Computed values

Task: estimate the Boltzmann equation in the hybrid HSE06 result for copper(II) niobate (space group I222) (temperature: 300).
Answer: HSE06 average phonon linewidth-to-frequency ratio at room temperature 2.0 % and HSE06 BTE fraction of phonon thermal conductivity arising from intermode tunneling at room temperature 9.37 %

Q: What does Boltzmann equation in the hybrid HSE06 give for chromous fluoride (space group P21/c) (temperature: 300)?
A: The HSE06 average phonon linewidth-to-frequency ratio at room temperature is 2.9 % and the HSE06 BTE fraction of phonon thermal conductivity arising from intermode tunneling at room temperature is 5.44 %.

Q: What does Boltzmann equation in the hybrid HSE06 give for Mg4CuAg3Sb4 (space group Cc) (temperature: 300)?
A: The HSE06 average phonon linewidth-to-frequency ratio at room temperature is 5.0 % and the proportion of κ_lat carried by interband phonon tunnelling at room temperature in HSE06 is 35 %.

Q: What does Boltzmann equation in the hybrid HSE06 give for La2BiV3O12 (space group C2/c) (temperature: 300)?
A: The HSE06 average phonon linewidth-to-frequency ratio at room temperature is 9.3 %.

Q: What does Boltzmann equation in the hybrid HSE06 give for F6MgV2 (space group C2/m) (temperature: 300)?
A: The HSE06 average phonon linewidth-to-frequency ratio at room temperature is 1.4 % and the HSE06 BTE fraction of phonon thermal conductivity arising from intermode tunneling at room temperature is 2.71 %.

Task: estimate the Boltzmann equation in the hybrid HSE06 result for ordered Ga1.25Al1.75O4 (space group R3m) (temperature: 300).
Answer: HSE06 average phonon linewidth-to-frequency ratio at room temperature 1.5 % and HSE06 BTE fraction of phonon thermal conductivity arising from intermode tunneling at room temperature 12.61 %

Task: estimate the Boltzmann equation in the hybrid HSE06 result for BeCuF4 (space group C2/c) (temperature: 300).
Answer: HSE06 average phonon linewidth-to-frequency ratio at room temperature 3.5 % and HSE06 BTE fraction of phonon thermal conductivity arising from intermode tunneling at room temperature 12.75 %

Task: estimate the Boltzmann equation in the hybrid HSE06 result for Bi4NaNi4Sc5Te2 (space group P3m1) (temperature: 300).
Answer: HSE06 average phonon linewidth-to-frequency ratio at room temperature 1.2 % and HSE06 BTE fraction of phonon thermal conductivity arising from intermode tunneling at room temperature 3.92 %

Q: What does Boltzmann equation in the hybrid HSE06 give for O6Pt2V (space group P2/m) (temperature: 300)?
A: The HSE06 average phonon linewidth-to-frequency ratio at room temperature is 0.8 % and the HSE06 BTE fraction of phonon thermal conductivity arising from intermode tunneling at room temperature is 1.13 %.

Task: estimate the Boltzmann equation in the hybrid HSE06 result for CuF6Pt (space group P-1) (temperature: 300).
Answer: HSE06 average phonon linewidth-to-frequency ratio at room temperature 4.5 % and HSE06 BTE fraction of phonon thermal conductivity arising from intermode tunneling at room temperature 10.40 %

Q: What does Boltzmann equation in the hybrid HSE06 give for CuSeO3 (space group Pnma) (temperature: 300)?
A: The HSE06 average phonon linewidth-to-frequency ratio at room temperature is 4.8 % and the HSE06 BTE fraction of phonon thermal conductivity arising from intermode tunneling at room temperature is 11.04 %.

Q: What does Boltzmann equation in the hybrid HSE06 give for LiCuO2 (space group C2/m) (temperature: 300)?
A: The HSE06 average phonon linewidth-to-frequency ratio at room temperature is 9.0 %.

Task: estimate the Boltzmann equation in the hybrid HSE06 result for CrCsF3O3V (space group Pnma) (temperature: 300).
Answer: HSE06 average phonon linewidth-to-frequency ratio at room temperature 2.6 % and proportion of κ_lat carried by interband phonon tunnelling at room temperature in HSE06 27 %

Q: What does Boltzmann equation in the hybrid HSE06 give for Au2CuO4 (space group I41/a) (temperature: 300)?
A: The HSE06 average phonon linewidth-to-frequency ratio at room temperature is 0.8 % and the HSE06 BTE fraction of phonon thermal conductivity arising from intermode tunneling at room temperature is 0.38 %.

Task: estimate the Boltzmann equation in the hybrid HSE06 result for AlCuF5 (space group C2/c) (temperature: 300).
Answer: HSE06 average phonon linewidth-to-frequency ratio at room temperature 3.5 % and HSE06 BTE fraction of phonon thermal conductivity arising from intermode tunneling at room temperature 18.01 %

Q: What does Boltzmann equation in the hybrid HSE06 give for Sc3TaO7 (space group C2/m) (temperature: 300)?
A: The HSE06 average phonon linewidth-to-frequency ratio at room temperature is 1.7 % and the HSE06 BTE fraction of phonon thermal conductivity arising from intermode tunneling at room temperature is 6.92 %.

Task: estimate the Boltzmann equation in the hybrid HSE06 result for magnesium silver antimonide (space group I-4c2) (temperature: 300).
Answer: HSE06 average phonon linewidth-to-frequency ratio at room temperature 6.9 % and proportion of κ_lat carried by interband phonon tunnelling at room temperature in HSE06 42 %

Q: What does Boltzmann equation in the hybrid HSE06 give for AgAlBe3O5 (space group R3m) (temperature: 300)?
A: The HSE06 average phonon linewidth-to-frequency ratio at room temperature is 0.5 % and the HSE06 BTE fraction of phonon thermal conductivity arising from intermode tunneling at room temperature is 0.00 %.

Q: What does Boltzmann equation in the hybrid HSE06 give for FO3V2 (space group Pmma) (temperature: 300)?
A: The HSE06 average phonon linewidth-to-frequency ratio at room temperature is 1.1 % and the HSE06 BTE fraction of phonon thermal conductivity arising from intermode tunneling at room temperature is 1.94 %.

Q: What does Boltzmann equation in the hybrid HSE06 give for AlCu6O22Ta7 (space group R-3) (temperature: 300)?
A: The HSE06 average phonon linewidth-to-frequency ratio at room temperature is 9.5 %.

Task: estimate the Boltzmann equation in the hybrid HSE06 result for SnGe2Si5 (space group R-3m) (temperature: 300).
Answer: HSE06 average phonon linewidth-to-frequency ratio at room temperature 0.3 % and HSE06 BTE fraction of phonon thermal conductivity arising from intermode tunneling at room temperature 0.84 %

Q: What does Boltzmann equation in the hybrid HSE06 give for vanadium(IV) oxide (space group I4/m) (temperature: 300)?
A: The HSE06 average phonon linewidth-to-frequency ratio at room temperature is 2.4 % and the HSE06 BTE fraction of phonon thermal conductivity arising from intermode tunneling at room temperature is 3.72 %.

Task: estimate the Boltzmann equation in the hybrid HSE06 result for VOF (space group Pnma) (temperature: 300).
Answer: HSE06 average phonon linewidth-to-frequency ratio at room temperature 1.1 % and HSE06 BTE fraction of phonon thermal conductivity arising from intermode tunneling at room temperature 2.92 %

Task: estimate the Boltzmann equation in the hybrid HSE06 result for Ni11Ge2O16 (space group P-1) (temperature: 300).
Answer: HSE06 average phonon linewidth-to-frequency ratio at room temperature 1.5 % and proportion of κ_lat carried by interband phonon tunnelling at room temperature in HSE06 5.00 %

Task: estimate the Boltzmann equation in the hybrid HSE06 result for NiGe2O5 (space group R3) (temperature: 300).
Answer: HSE06 average phonon linewidth-to-frequency ratio at room temperature 2.1 % and proportion of κ_lat carried by interband phonon tunnelling at room temperature in HSE06 4.00 %

Q: What does Boltzmann equation in the hybrid HSE06 give for EuTa2O6 (space group Pnma) (temperature: 300)?
A: The HSE06 average phonon linewidth-to-frequency ratio at room temperature is 2.1 % and the HSE06 BTE fraction of phonon thermal conductivity arising from intermode tunneling at room temperature is 10.94 %.

Task: estimate the Boltzmann equation in the hybrid HSE06 result for O6Ru2Sr (space group P-31m).
Answer: HSE06 average phonon linewidth-to-frequency ratio at room temperature 1.2 %

Q: What does Boltzmann equation in the hybrid HSE06 give for calcium metaborate (space group C2/c) (temperature: 300)?
A: The HSE06 average phonon linewidth-to-frequency ratio at room temperature is 4.0 % and the HSE06 BTE fraction of phonon thermal conductivity arising from intermode tunneling at room temperature is 17.84 %.

Q: What does Boltzmann equation in the hybrid HSE06 give for GeNiO3 (space group R-3)?
A: The HSE06 average phonon linewidth-to-frequency ratio at room temperature is 1.3 %.